First-principles data

DD-RSH-CAM gives C₁₄H₂₂Cl₂Cu₂N₄O₂ in P1̄ a theoretical bandgap energy of 2.63 eV.
MEAM (force field) gives FePd₇ in Fm3̄m a lowest zone-center optical phonon frequency (negative if imaginary) of 94.29 cm-1.
HSE06 gives NiGe in C2/m a mean density of states in a window of roughly ±0.2 eV centred on E_F of 0.242 states/eV per atom.
r2SCAN predicts that InN₂V₇ in P4/mmm (remark: doubtful: it includes the strain energy of another functional's geometry) has a formation energy per atom of -0.56 eV per atom.
PBEsol predicts that Cu3In2Sb in Amm2 has an average volume per atom of 18.0 Å³/atom.
r2SCAN gives Cu₄In₄La₃ in I4̄3m a ρ of 7.406 g/cc, a mean nearest-neighbour distance of 2.731 angstrom, a lattice parameter a of 7.973 angstrom and a mean distance d_avg of the 4 nearest atoms from the In site of 2.676 angstrom.
HLE16 gives Cu₂S₂Se₂SnZn in P1 a CBM effective mass of 0.21 m_0.
evGW0@r²SCAN predicts that C₁₆H₂Br₂F₁₀N₄ in P1̄ (at 4 GPa) has a theoretical bandgap energy of 4.05 eV.
LDA gives BaO₆PbSn₂ in P4/mmm a CBM effective mass of 0.19 m_0.
PET-OMat-S (machine-learned potential) predicts that FeAu in R-3m has an average volume per atom of 15.3 Å³/atom.
PBEsol gives elpasolite Cs₂F₆NaYb a CBM effective mass of 0.44 m_0.
HSE06 predicts that FK₃O₄Te in P4̄3m has a CBM effective mass of 0.69 m_0.
LAK gives dicobalt diphosphate in P2₁/c a highest spin moment of any atom of 2.749 μB.
HSE06 predicts that IrSbTe in P2₁3 (+1% biaxial strain in the (111) plane) has an average volume per atom of 22.2 Å³/atom.
PBEsol gives PX-phase lead(II) titanate a CBM effective mass of 1.02 m_0.
HSE06 predicts that In₂NiPd in Pmm2 (+1% biaxial strain in the (001) plane) has an average volume per atom of 16.5 Å³/atom.